DFT-r2SCAN predicts that ZrFe4Zn [F-43m] has a 4d-projected local density of states at the Fermi level per eV per zirconium atom of 1.15, a 3d-projected local density of states at the Fermi level per eV per iron atom of 1.29 and a 3d-projected local density of states at the Fermi level per eV per zinc atom of 0.041. DFT-r2SCAN gives Rh$_{5}$Eu$_{2}$B$_{4}$ [Fmmm, orthorhombic] an imaginary part of the interband dielectric function at 3 eV of 10 and an imaginary part of the interband dielectric function at 5 eV of 7.9. DFT-r2SCAN predicts that Al$_{3}$Ag$_{6}$Sr$_{2}$ [R-3c, rhombohedral] has an Al-site V$_{zz}$ of -0.97 ×10²¹ V/m², an EFG asymmetry parameter η at the Al site of 0.22, an absolute value of the nuclear quadrupole coupling constant of aluminum of 3.45 MHz and a highest nuclear quadrupole resonance frequency of aluminum of 1.02 MHz. DFT-HSE06 gives ordered Sn$_{0.5}$Ge$_{0.5}$Te [Pm, monoclinic] a calculated band-gap energy of 0.2 eV. DFT-r2SCAN gives Cu$_{4}$PtMg [F-43m, cubic] a 5d-projected local density of states at the Fermi level per eV per platinum atom of 0.32 and a 3d-projected local density of states at the Fermi level per eV per copper atom of 0.13. r2SCAN+rVV10 gives ScHgCsBr$_{6}$ [P312, trigonal] a ⟨q$_{Bader}$⟩(Cs) of 0.88 e, a ⟨q$_{Bader}$⟩(Hg) of 0.80 e, a ⟨q$_{Bader}$⟩(Sc) of 1.94 e and a ⟨q$_{Bader}$⟩(Br) of -0.60 e. DFT-r2SCAN predicts that RbP$_{3}$O$_{8}$ [P-3, trigonal] has a conduction-band effective mass parallel to the ab plane of 0.64 m_0 and an effective electron mass in the c direction of 0.58 m_0. DFT-HSE06 predicts that YPm$_{2}$K$_{3}$Se$_{6}$ [C2/m, monoclinic] (remark: 4f levels left out) has a calculated band-gap energy of 2.7 eV. r2SCAN+U gives Ni$_{2}$Ag$_{4}$F$_{9}$ [C2/c, monoclinic] a ⟨q$_{Bader}$⟩(Ag) of 0.91 e, a ⟨q$_{Bader}$⟩(Ni) of 1.49 e and a ⟨q$_{Bader}$⟩(F) of -0.74 e. DFT-r2SCAN predicts that FeGeOTe [P4/nmm, tetragonal] has a shortest Fe–O bond length of 2.05 Å and a shortest Ge–Te bond length of 2.82 Å. r2SCAN+rVV10 predicts that Bi$_{2}$Ag$_{2}$Ba [I4/mmm, tetragonal] has a Fermi-level density of states g(E$_{F}$) in the presence of SOC of 0.47 per eV per atom. DFT-HSE06 gives SnMnAg$_{2}$Cl$_{6}$ [R-3, rhombohedral] a calculated band-gap energy of 3.8 eV. DFT-r2SCAN gives In$_{4}$Rh [P4/mmm, tetragonal] a maximum ρλ over the transport axes of 11.7 ×10⁻¹⁶ Ω m². r2SCAN+rVV10 gives RbKAu2Te2 [P-3m1] a solar-weighted absorptance of an optically thick sample of 74 %, a luminous transmittance T$_{lum}$ for a 10 nm thin film of 66 %, a hyperbolic bandwidth of 0.00 eV and an interband ε$_{2}$ averaged over 800–2500 nm of 6.8. r2SCAN+U shifted to the HSE06 gap predicts that PdFeSbO$_{6}$ [P-31c, trigonal] has a n$_{o}$(589 nm) of 2.71 and a c-axis refractive index at 589 nm of 2.55. r2SCAN+rVV10 predicts that Cs4HBr2Cl [P2/m] has an energy above the ground-state hull of 46 meV atom⁻¹, a cohesive energy (E$_{coh}$) of 2.86 eV/atom and a density of 3.59 g/cm³.